Simulation summary

Within r2SCAN meta-GGA, a (001)-oriented surface of Au5Zn (space group C2/m) is found to have a work function of 5.28 eV.
Within r2SCAN meta-GGA, a (112)-oriented surface of Ru2TaSn (space group I4/mmm) is found to have a work function of 4.35 eV.
The (110) surface of Ti2Ru4SnGe (space group I41/amd) was studied in r2SCAN meta-GGA, where its work function equals 4.37 eV.
A (100)-oriented surface of MnCo3B2 (space group Fmm2) was studied in r2SCAN meta-GGA, where its work function equals 5.05 eV.
Within r2SCAN+rVV10, a (2-1-11)-oriented surface of In8Bi (space group P-31m) is found to have a work function of 4.02 eV.
A (0001)-oriented surface of Bi10Se3 (space group R-3m) was studied in r2SCAN+rVV10, where its work function equals 4.12 eV.
The (111) surface of Rh2TaIn (space group I4/mmm) was studied in r2SCAN meta-GGA, where its work function equals 4.31 eV.
The (20-1) surface of Sc2Fe2RuAl (space group C2/m) was studied in r2SCAN meta-GGA, where its work function equals 3.48 eV.